DFT results

compound	symmetry	method	result
Ga₄Al	P4/mmm	r²SCAN	electron occupation of the 4s subshell per gallium atom 1.1; occupied Ga 4s band center relative to the Fermi level -5.83 eV; electron occupation of the 4p subshell per gallium atom 1.9; occupied Ga 4p band center relative to the Fermi level -3.57 eV; electron occupation of the 3p subshell per aluminum atom 2.0; occupied Al 3p band center relative to the Fermi level -4.94 eV
Ca3LaSn2	Pmc21	r²SCAN	electron occupation of the 5d subshell per lanthanum atom 2.2; occupied La 5d band center relative to the Fermi level -1.59 eV; electron occupation of the 4f subshell per lanthanum atom 0.1; occupied La 4f band center relative to the Fermi level -1.19 eV; electron occupation of the 5s subshell per tin atom 1.6; occupied Sn 5s band center relative to the Fermi level -7.14 eV
CaLaAu₂Zn₂	P3̄m1	r²SCAN	electron occupation of the 5d subshell per lanthanum atom 2.5; occupied La 5d band center relative to the Fermi level -2.35 eV; electron occupation of the 4f subshell per lanthanum atom 0.2; occupied La 4f band center relative to the Fermi level -1.97 eV; electron occupation of the 5d subshell per gold atom 9.7; occupied Au 5d band center relative to the Fermi level -4.89 eV
BaTa(PO₄)₂	C2/m	r²SCAN	electron occupation of the 2p subshell per oxygen atom 4.9; DOS-weighted average of E − E_VBM over occupied O 2p states -6.40 eV
Ti₃CoTe	P2₁/m	r²SCAN	electron occupation of the 5p subshell per tellurium atom 4.5; occupied Te 5p band center relative to the Fermi level -4.98 eV
FeNi2	Cmcm	r²SCAN	electron occupation of the 3d subshell per iron atom 6.7; occupied Fe 3d band center relative to the Fermi level -2.92 eV; electron occupation of the 3d subshell per nickel atom 8.8; occupied Ni 3d band center relative to the Fermi level -2.38 eV
Sc₂NiGa₈	P4/mmm	r²SCAN	electron occupation of the 3d subshell per scandium atom 2.1; occupied Sc 3d band center relative to the Fermi level -2.45 eV; electron occupation of the 3d subshell per nickel atom 8.9; occupied Ni 3d band center relative to the Fermi level -2.76 eV; electron occupation of the 4s subshell per gallium atom 1.1; occupied Ga 4s band center relative to the Fermi level -6.77 eV
Sc6NiPd5	Immm	r²SCAN	electron occupation of the 3d subshell per scandium atom 1.8; occupied Sc 3d band center relative to the Fermi level -2.42 eV; electron occupation of the 3d subshell per nickel atom 8.9; occupied Ni 3d band center relative to the Fermi level -1.96 eV; electron occupation of the 4d subshell per palladium atom 9.3; occupied Pd 4d band center relative to the Fermi level -3.77 eV